DFT results

Calculations on tetragonal Ga$_2$AlPAs$_2$ in #119 with DFT-PBE yield a volume per atom of 22.7 Å^3/atom.
Calculations on cubic ordered Sc$_{0.75}$Al$_{0.25}$N in #221 with r2SCAN+rVV10 (remark: doubtful: it includes the strain energy of another functional's geometry) yield a formation energy from the elements of -1.97 eV/atom.
With PW91, we obtain for monoclinic Zn$_4$SiS$_6$ in #9 an electron band mass of 0.25 m_e.
Calculations on orthorhombic PdAuSn$_8$ in #21 (-2.25% (001) biaxial strain, out-of-plane dimension fixed) with DFT-r2SCAN (remark: doubtful) yield an energy difference ΔE with respect to the unstrained lattice of 12.47 meV atom⁻¹.
Calculations on a sheet of CdF2 (+0.8% uniaxial strain along a shortest lattice vector) with DFT-r2SCAN yield an electron band mass of 0.54 m_e.
Calculations on TiWCo4 in R-3m with WC yield a magnetic moment per atom of 0.33 μB/atom.
Calculations on cubic ZnLi in #221 with DFT-PBEsol (remark: without LO-TO splitting) yield a maximum zone-center phonon frequency (no LO-TO splitting) of 357 cm-1.
Calculations on rhombohedral ordered Na$_{0.5}$Li$_{0.5}$BiF$_6$ in #166 with rSCAN (remark: doubtful: it includes the strain energy of another functional's geometry) yield a formation energy from the elements of -2.33 eV/atom.
With GFN1-xTB (tight binding), we obtain for trigonal In$_4$GaAlN$_6$ in #156 a stiffness matrix element C44 of 26.56 GPa, an isotropic Poisson ratio (VRH) of 0.326, a H$_V$ (empirical estimate) of 4.870 GPa, an aggregate compressional wave velocity V$_P$ of 4.704 km s⁻¹, a transverse wave speed c$_T$ in a polycrystalline solid of 2.391 km s⁻¹ and a Debye temperature from elastic constants of 318.6 K.
With SevenNet-0 (machine-learned potential), we obtain for tetragonal PbSrHf$_2$O$_6$ in #123 a formation energy from the elements of -2.99 eV/atom.
With SevenNet-l3i5+D3(BJ) (machine-learned potential), we obtain for tetragonal BaHgAsF in #129 (remark: without LO-TO splitting) a maximum zone-center phonon frequency (no LO-TO splitting) of 235 cm-1.
Calculations on In2GaAlO6 in Cm (+2% biaxial strain in the (001) plane) with DFT-r2SCAN yield a lattice parameter along the a axis of 12.38 Å, a lattice parameter b of 3.186 Å, a c lattice constant of 6.319 Å, a crystallographic density D$_x$ of 5.881 g/cm³, an average distance from each atom to its closest neighbor of 1.948 Å and a minimum first-shell distance around In of 2.008 Å.
With DFT (LDA), we obtain for monoclinic HfSeTe in #10 a theoretical bandgap of 0.00 eV.
Calculations on orthorhombic Ba$_2$In$_2$O$_5$ in #46 (uniaxial [100] strain of +1%) with PET-OMat-S (machine-learned potential) yield an energy difference ΔE with respect to the unstrained lattice of 0.429 meV atom⁻¹ and an applied uniaxial stress (σ > 0 for tension) of 0.764 GPa.
Calculations on Al4Se3S in P3m1 with r2SCAN+rVV10 yield a direction-averaged hole mass m$_h$ (harmonic mean) of 0.538 m_e.
Calculations on TaNbN2 in P-6m2 (P-6m2 order with 62% unlike pairs) with SevenNet-l3i5 (machine-learned potential) yield a volume per atom of 11.0 Å^3/atom.